Within TASK on r²SCAN geometries, Zr-substituted GaAs (F-43m, 1.56% Zr occupancy on the Ga site, 3.4×10²⁰ cm⁻³) (periodic array of neutral dopants, at the undoped r2SCAN lattice, no spin-orbit coupling) (remark: not checked against measurements) is found to have a Zr d-band center (majority spin, in the conduction band) relative to the valence band maximum of 2.53 eV, an onset of the majority-spin Zr d-derived states in the conduction band above the VBM of 2.32 eV, a top of the majority-spin Zr d level in the conduction band above the valence band edge of 2.67 eV, an electron filling of the spin-majority Zr d-derived level in the conduction band of 0.0 % and a share on Zr of the majority-spin Zr d level in the conduction band of 32 %.